[scalar-relativistic PBE0] isolated neutral Rb–I atom pair, lowest electronic state found, relative to the separate atoms (remark: not checked against measurements): interaction energy at a separation of 1.3 Å = 86.40 eV, interaction energy at a separation of 1.4 Å = 61.18 eV, interaction energy at a separation of 1.5 Å = 43.47 eV, interaction energy at a separation of 1.6 Å = 31.24 eV, interaction energy at a separation of 1.8 Å = 15.94 eV, interaction energy at a separation of 2 Å = 7.107 eV
[scalar-relativistic PBE0] isolated neutral Al–S atom pair, lowest electronic state found, relative to the separate atoms (remark: not checked against measurements): interaction energy at a separation of 0.125 Å = 10563.4 eV, interaction energy at a separation of 0.15 Å = 7754.8 eV, interaction energy at a separation of 0.2 Å = 4520.8 eV, interaction energy at a separation of 0.25 Å = 2839.8 eV, interaction energy at a separation of 0.3 Å = 1905.0 eV, interaction energy at a separation of 0.35 Å = 1355.5 eV
[scalar-relativistic r2SCAN] isolated neutral Fe–Ta atom pair, lowest electronic state found, relative to the separate atoms (remark: not checked against measurements; lacks spin-orbit coupling, which matters here): interaction energy at a separation of 1 Å = 119.4 eV, interaction energy at a separation of 1.1 Å = 68.05 eV, interaction energy at a separation of 1.2 Å = 37.68 eV, interaction energy at a separation of 1.3 Å = 19.62 eV, interaction energy at a separation of 1.4 Å = 9.020 eV, interaction energy at a separation of 1.5 Å = 3.047 eV
[scalar-relativistic r2SCAN] isolated neutral K–Kr atom pair, lowest electronic state found, relative to the separate atoms (remark: not checked against measurements): interaction energy at a separation of 0.6 Å = 731.8 eV, interaction energy at a separation of 0.7 Å = 459.3 eV, interaction energy at a separation of 0.8 Å = 304.3 eV, interaction energy at a separation of 0.9 Å = 205.7 eV, interaction energy at a separation of 1 Å = 139.3 eV, interaction energy at a separation of 1.1 Å = 96.18 eV